{"compound": "Ni3CdN", "space_group": "Pm-3m", "system": "(110) surface, ending in NiCdN over 2 Ni", "method": "r2SCAN", "work function [eV]": 4.14}
{"compound": "Ca5MgZn2", "space_group": "I4/mcm", "system": "(110)-oriented surface, top layer half a layer of Ca2Mg2, then 2 Ca", "method": "r2SCAN", "work function [eV]": 2.82}
{"compound": "LiEu4(CN2)3I3", "space_group": "P63/mmc", "system": "(10-10) surface, ending in Eu over EuN4", "method": "r2SCAN", "work function [eV]": 2.05}
{"compound": "EuPdGa3", "space_group": "Cmcm", "system": "(101)-oriented surface, top layer Ga, then EuPdGa", "method": "r2SCAN", "work function [eV]": 3.96}
{"compound": "AgTe2Se", "space_group": "I4mm", "system": "(001) surface, ending in TeSe over AgTe", "method": "r²SCAN+rVV10", "work function [eV]": 4.84}
{"compound": "Pd2B", "space_group": "Pnnm", "system": "(100)-oriented surface, top layer half a layer of B, then 2 Pd", "method": "r2SCAN", "work function [eV]": 5.23}
{"compound": "η-Cu2In", "space_group": "P63/mmc", "system": "(11-23)-oriented surface, top layer CuIn, then Cu", "method": "r2SCAN", "work function [eV]": 4.29}
{"compound": "Ti6N", "space_group": "P-31m", "system": "(0001) surface, ending in 3 Ti over N", "method": "r2SCAN", "work function [eV]": 4.57}
{"compound": "SmCu4Ag", "space_group": "F-43m", "system": "(100)-oriented surface, top layer 2 Cu, then Sm", "method": "r2SCAN", "work function [eV]": 4.17}
{"compound": "hexagonal TbPdAl", "system": "(11-21)-oriented surface, top layer Al, then Pd", "method": "r2SCAN", "work function [eV]": 4.00}
{"compound": "YNi2Ge2", "space_group": "I4/mmm", "system": "(101) surface, ending in Y over Ni", "method": "r2SCAN", "work function [eV]": 2.56}
{"compound": "Co2IrO6", "space_group": "P42/mnm", "system": "(101)-oriented surface, top layer O, then Co, O and O", "method": "r²SCAN+U", "work function [eV]": 5.72}
{"compound": "SrPtCuGa2", "space_group": "P4/nmm", "system": "(001)-oriented surface, top layer half a layer of Sr, then Ga", "method": "r2SCAN", "work function [eV]": 2.26}
{"compound": "SrPtGe", "space_group": "P213", "system": "(111) surface, ending in 3 Sr over 3 Pt", "method": "r2SCAN", "work function [eV]": 2.36}
{"compound": "A15 niobium-tin", "system": "(110)-oriented surface, top layer half a layer of Sn, then Nb", "method": "r2SCAN", "work function [eV]": 4.44}
{"compound": "Cu2ZnGeTe2S2", "space_group": "Fmm2", "system": "(001)-oriented surface, top layer 2 Cu, then 2 S", "method": "r2SCAN", "work function [eV]": 5.10}